formula	system	functional	remark	thermochemical threshold at 0 K [eV]
the gas-phase dissociative ionization e⁻ + InBr3(py) → InBr3 + pyridine⁺ + 2 e⁻	py: pyridine	r²SCAN-D4//ωB97X-D3(BJ)	not checked against measurements	10.14